DFT results

| compound | symmetry | case | functional | remark | result |
|---|---|---|---|---|---|
| HfZrCo2Pt2Zn2 | P-4m2 | - | SevenNet-l3i5 (machine-learned potential) | - | energy of formation -0.6 eV/atom |
| intermetallic Ti₃W₂Rh | I4/mmm, #139 | I4/mmm order with 56% unlike pairs | DFT (LDA) | doubtful: it includes the strain energy of another functional's geometry | energy relative to the P4/mmm order -1.137 meV/atom |